We ran PBEsol on Zr-site Sc (14-fold site) in Zr5Al2Sn (Fmmm) (1 in 20) and found that its density of electronic states g(E) within roughly 0.4 eV on either side of the Fermi level is 1.166 states/eV per atom.
When CuTiZrS4 (Imma) is calculated with GFN1-xTB (tight binding), the density of electronic states g(E) within roughly 0.4 eV on either side of the Fermi level is 1.432 states/eV per atom.